Crystal, Symmetry, Functional, Density of states within about 0.4 eV of the Fermi energy [states/eV per atom], Spin polarization ratio near the Fermi energy [%], Arithmetic mean of the Voigt and Reuss shear moduli [GPa], Young's modulus (Voigt–Reuss–Hill average) [GPa], Elastic stiffness coefficient c11 [GPa], Elastic stiffness coefficient c12 [GPa]
W2CoPt9, P4/mmm, PBEsol, 1.080, -35.65, 110.7, 294.2, 392.4, 227.6